Formula  Space group  Case  Method  Remark  Result
CF2 adsorbed on a bare amorphous Al2O3 slab  -  coverage 0.90 per nm², reacted: split into CF (on Al and O) and F (on Al), 1 C-F bond opened  ωB97M-V//r2SCAN+rVV10  not checked against measurements; one small patch, and a learned potential made the glass; other products may be lower  energy change on reactive adsorption of the gas-phase molecule (negative if exothermic) -3.36 eV
reaction cyclo[C(CHC)CCHCHCH]* → cyclo[C(CH)CCHCHCH]* + C* on Al-terminated Ni2Al3(10-11)  -  -  RPBE//rev-vdW-DF2  -  intrinsic activation energy of the surface step, from the adsorbed reactant 1.08 eV
Nb4 cluster on Ta(110)  -  unreacted adsorbed state  r2SCAN+rVV10  this method missed its lab check  energy difference between heaped or upright and flat-lying structures (former minus latter) 2.13 eV
substitutional Si on the C site near the SiO2/4H-SiC(1-100) interface  -  4-fold Si-coordinated site in 4H-SiC, 2.1 Å away from interface 2  TASK  one site in one model; one charge is only metastable; includes a wider rearrangement of the stack; its depth differs with its charge; the same calculation in HSE06 missed its lab check  thermodynamic charge-state transition energy (+3/+2) measured from the valence band top of 4H-SiC -0.46 eV
the reaction Al(C2H5)2I* → Al(C2H5)I* + C2H5* on Al/Cu-terminated η2-CuAl(001) (axes b < c < a)  -  -  rev-vdW-DF2  this method missed its lab check  intrinsic activation energy of the surface step, from the adsorbed reactant 0.14 eV; apparent activation energy relative to the gas-phase reactant -1.76 eV
α-cristobalite SiO2(101) with 4.9 single silanols per nm²  -  band of the bend of OH bonded to Si (mixed with the Si-O stretch of OH bonded to Si; the lower in wavenumber of 2 such; 3 modes per cell) at the reacting site after the step O-H* + Hf(OiPr)4 → O-Hf(OiPr)3* + iPrOH, 1.6 nm² cell  r2SCAN+rVV10  such values missed their lab check in r2SCAN+rVV10; the product may have lower forms  min. harmonic freq. in the band 862 cm^-1; highest harmonic frequency in the band 902 cm^-1; vibrational wavenumber (harmonic, probing field normal to the surface) 893 cm^-1; harmonic frequency for in-plane polarization 874 cm^-1
C  Fd-3m  Au on C's site, charge 0, spin 3/2, about Td symmetry, nucleus: C with 4 C at 1.49 to 1.56 Å, 2.59 Å from the atom with the most spin, mean of 12 alike  r2SCAN on HSE06 geometries  in a test radical the isotropic part was over 25% off the all-electron value  ¹³C Fermi contact term a -3.99 MHz; ¹³C anisotropic hyperfine parameter b (A∥ = a + 2b) 0.53 MHz
O dangling bond (backed by one Ge) with added H near the interface of GeO2 on Ge(001)  -  distance from interface 2 into the amorphous GeO2: 5.0 Å  HSE06  one site in one model  net spin magnetic moment in charge state 0 0.00 Bohr magnetons
two-step thermal ALD of Rh on Rh(100) (first CpRh(CH2=CHCH=CH2), then O3)  -  doses: 10 Pa for 2 s then 100 Pa for 10 s, with 5 s purges  a mean-field microkinetic model on r2SCAN+rVV10//rev-vdW-DF2 (worse than guessing on published processes)  this model missed its lab check; the precursor already loosens a ligand as it lands; the model has no sink for the precursor's carbon, so any that stays limits growth; saturation is unsure, as dense layers rebuild the surface; no growth of Rh, with solid RhO2 favoured; that may be false, as this functional puts deposition too far uphill  net Rh deposition per ALD cycle at 100 °C 0.00 atoms/nm²
a-GaZnO (Ga:Zn = 1:1)  -  O atom (bonded to 2 Ga and 1 Zn; 2.85 Å from the defect) at interstitial H (charge -1; as H on metal; nearest metals Zn at 1.7 Å, Zn at 1.7 Å, Zn at 3.2 Å, Ga at 3.3 Å and Ga at 3.3 Å)  r2SCAN  not checked against measurements; a learned potential made the glass; usually not the lowest form at this charge; without the cell's charged background, about 0.2 eV higher per unit of positive charge; with the core hole its sign may differ  initial-state contribution to the O 1s binding energy shift from the average over O atoms in the defect-free film 0.06 eV; initial-state O 1s core-level shift (CLS) from the same atom's binding energy in the pristine structure -0.03 eV
Al0.25Ga0.75N capped with Si3N4 on its polar surfaces  -  N atom (bonded to 3 Si at 1.64 to 1.70 Å; 4.6 Å from the defect's centre; 3.7 Å into the amorphous Si3N4 from the interface at the N face (000-1) of Al0.25Ga0.75N) at an N vacancy (charge +1; 0.8 Å into the Al0.25Ga0.75N from the interface at the N face (000-1) of Al0.25Ga0.75N) in a stack  PBEsol ΔSCF on HSE06 geometries  atoms' shifts narrowly missed their lab check; one small model of the interface  N 1s core-level shift relative to the same atom in the defect-free structure 0.19 eV; initial-state part of the defect-induced N 1s BE shift (same atom, with vs. without the defect) 0.21 eV; final-state component of the N 1s CLS vs. the same atom in the defect-free cell -0.02 eV
a-GaZnO (Ga:Zn = 2:1)  -  Ga atom (bonded to 4 O; 3.28 Å from the defect) at an O vacancy (charge +2; the missing O was bonded to 2 Ga and 1 Zn; nearest metals Zn at 1.8 Å, Ga at 2.1 Å, Ga at 2.6 Å, Zn at 3.0 Å and Ga at 3.3 Å)  LAK on r2SCAN geometries  such values missed their lab check; a learned potential made the glass  quadrupole interaction constant C_Q of the ⁷¹Ga nucleus -12.7 MHz